crystal; case; functional; HOMO energy [eV]; energy of the lowest unoccupied molecular orbital (which may be diffuse) [eV]; ΔG_solv (implicit solvent) [kJ/mol]; molecular dipole moment referenced to the center of mass [D]
aqueous [Mo(H3SiO4)(H2O)5]²⁺; "octahedral, quartet, ligand bound by 1 O, protonated at O ×3; ligand, in any protonation state: silicate"; ωB97M-V/SMD//B3LYP-D4 with no outer waters; -8.899; 0.298; -923.4; 15.09
aqueous [Ca(C3H3O4)(H2O)6]⁺; "dodecahedral, singlet, ligand bound by 2 carboxyl O, protonated at carboxyl O; ligand, in any protonation state: malonate"; ωB97M-V/SMD//B3LYP-D4 with no outer waters; -10.328; 0.374; -408.6; 24.95